Calculated properties

| compound | symmetry | system | method | m*_DOS,h (HSE06) [m₀] |
|---|---|---|---|---|
| Tl5Cd8Te5F11 | P-4m2 | carriers: holes | HSE06 with spin-orbit coupling where it matters, at 300 K | 2.47 |